Simulation summary

amorphous SiO2 with 4.1 OH per nm², etch step (*O)3SiF + HCl(g) → (*O)2SiClF + *OH (HCl breaking the Si-O back bond), at a site where one Si atom starts bonded to F at 1.58, O at 1.60, O at 1.61, O at 1.63 Å, 1.45 nm² cell
functional: rev-vdW-DF2//r²SCAN+rVV10
remark: r2SCAN+rVV10 missed its lab check on barriers; one patch of a glass that a learned potential made; one site of one small amorphous model; the reference surface relaxed to a lower form; the surface is metastable, as it has a lower form
activation barrier (from the adsorbed state): 1.27 eV
transition-state energy (relative to the separated reactants): 0.98 eV
reverse barrier: 1.66 eV

Si(111) with one H on each top Si atom, etch step (*Si)SiF3 + HF(g) → *SiH + SiF4(g) (HF breaking the last Si-Si back bond), 1.15 nm² surface cell
functional: r²SCAN+rVV10
remark: this method missed its lab check on barriers
activation barrier (from the adsorbed state): 1.41 eV
transition-state energy (relative to the separated reactants): 1.18 eV
reverse barrier (from the adsorbed products): 2.55 eV